First-principles data

According to DFT (PBEsol), a Pt dopant on a Ga site in rhombohedral GaInZnO4 in R3m, no. 160 (chemically ordered cell, net defect charge -1, Pt relaxes away from the substitutional site) (remark: its small supercell probably lowers the symmetry) has a length of each of the 2 shortest Pt–O contacts, counting neighbors of Pt and of its unrelaxed position of 1.99 Å, a spring constant for stretching between platinum and each of the 2 closest oxygen atoms adjacent to it or to its initial position of 14.8 eV/Å², an interatomic distance from Pt to its 3rd nearest O among the neighbours of Pt and of its original site of 2.02 Å, a k_stretch(Pt–O) for the 3rd closest O to Pt among those adjacent to it or to its initial site of 11.3 eV/Å², a distance r(Pt–O) to the 4th nearest O (counting atoms neighbouring Pt or its site before relaxation) of 2.04 Å and a k_stretch(Pt–O) for the 4th closest O to Pt among those adjacent to it or to its initial site of 11.0 eV/Å².